We ran DFT-PBEsol on a (001) film of ZrPdIn2 (about 10 Å thick (on the ordered crystal's own axes), with Tl for the outermost In) and found that its vacuum work function is 4.15 eV.
When Ag1 Cu5 (010) (Cmmm) (5.5 Å thick film) is calculated with r2SCAN+SOC, the vacuum work function is 4.57 eV.
We ran DFT-PBEsol on a (110) slab of Fe2 Rh1 Ti1 (with a thickness of about 8 Å) (remark: doubtful) and found that its vacuum work function is 4.63 eV.
We ran DFT-PBEsol on Ge1 O1 Zr3 (100) (Cmcm) (3.5 Å thick film) and found that its vacuum work function is 3.41 eV.
We ran vdW-DF2 on the (11-20) surface of Ti2PBi (P63/mmc) (9.1 Å film) and found that its vacuum work function is 4.22 eV.
We ran TASK on a (0001) slab of Ge1 Ir1 Zn2 (thickness ≈ 8 Å, indices referred to the ordered cell, Cd substituted for the outermost Zn) and found that its vacuum work function is 2.50 eV.
We ran DFT-PBEsol on Hf2 N3 Y2 (001) (C2/m) (5.5 Å thick film) and found that its vacuum work function is 3.69 eV.
When Au1 Pd2 Sn4 (10-11) (R-3m) (3.7 Å thick film) is calculated with optB88-vdW, the vacuum work function is 4.42 eV.
We ran hybrid DFT (HSE06) on a (110) slab of Pd1 Sn1 (roughly 10 Å in thickness, outermost Sn sites occupied by Pb) and found that its vacuum work function is 4.20 eV.
When the (110) surface of ZrTi2V2N5 (I4/mmm) (6.4 Å film) is calculated with r2SCAN+rVV10, the vacuum work function is 3.08 eV.
We ran hybrid DFT (HSE06) on Cu1 Ga5 Ti4 (110) (P4/m) (13.1 Å thick film) and found that its vacuum work function is 3.52 eV.
When Au4 Bi3 Sn2 (100) (C2/m) (11.8 Å thick film) is calculated with r2SCAN+SOC, the vacuum work function is 4.24 eV.